Computed values

r²SCAN gives the (010) surface of Ra2PtAu2 (Cmcm) an E<sub>surf</sub> of 0.34 J/m².

r²SCAN+U gives NaGdZn6Ni12O32 (P1) a V/N of 10.0 Å³ per atom.

r²SCAN predicts that MnNiSi (P-62m) has an E(lowest collinear) − E(noncollinear) of 0.0 meV per magnetic atom, an energy gain of noncollinear order at fixed geometry of 0.0 meV per magnetic atom, a noncoplanar energy gain ΔE vs. the lowest collinear or coplanar spin arrangement of 0.0 meV per magnetic atom, an energy gain of the lowest magnetic state found (collinear or noncollinear) over the trial's own order of 0.0 meV per magnetic atom, a net magnetic moment per magnetic atom with unconstrained spin directions of 3.27 μB and a magnetization allowing for noncollinear spins of 1.05 T.

r²SCAN gives RhIrPt (Cmcm) a theoretical density of 18.84 g/cc, a formation energy with respect to competing phases of 42 meV/atom, an atomisation energy per atom of 6.07 eV atom⁻¹ and a DOS at E<sub>F</sub> of 1.36 per eV per atom.